crystal & system & theory & remark & bond length d(F-Al) [angstrom] & F–Zr(ads) bond length [angstrom] \\
\hline
amorphous Al2O3 surface with F at an areal density of 7.2 atoms/nm² & surface F atom (bonded to Al, and to Zr of the adsorbate; 0.3 Å above the adsorbate-free surface's top heavy atom) beside intact adsorbed ZrCl4, adsorbed at a surface density of 0.90 × 10¹⁴ per cm² & r2SCAN+rVV10 & one small patch, and a learned potential made the glass; the surface is metastable, as it has a lower form; a bond of the surface opens & 1.78 & 2.14 \\